When GeNi2Sc2 (space group Immm) is calculated with optB88-vdW (remark: doubtful: it includes the strain energy of another functional's geometry), the heat of formation is -0.68 eV/atom.